Computed values

ordered AlSb0.25As0.75 (I-42m)
functional: r²SCAN+rVV10
theoretical density: 3.89 g/cm³
cohesive energy per atom: 3.86 eV per atom

2H-tungsten ditelluride
functional: r2SCAN meta-GGA
volume per atom: 27.1 Å3/atom

Ce3O8Pd2 (I4/mmm)
functional: HSE06 hybrid DFT
calculated electronic band gap: 1.90 eV

OsAsP (Pmn21)
functional: r2SCAN meta-GGA
magnetization M: 0.00 μ_B/atom

GaMnPdRh (P21/m)
functional: r2SCAN meta-GGA
calculated electronic band gap: 0.00 eV

Ba3O12Sc2Te2 (Pn-3m)
functional: r2SCAN meta-GGA
static dielectric constant: 17.7

HgTeTh2 (Fm-3m), neutral Hg vacancy (V_Hg), Hg-rich
functional: r²SCAN+rVV10
formation energy E_f: 1.34 eV

CsThAgPo3 (Cmmm)
functional: r²SCAN+rVV10
theoretical density: 7.67 g/cm³
energy relative to the most stable decomposition products: 12 meV atom⁻¹
cohesive energy per atom: 3.87 eV per atom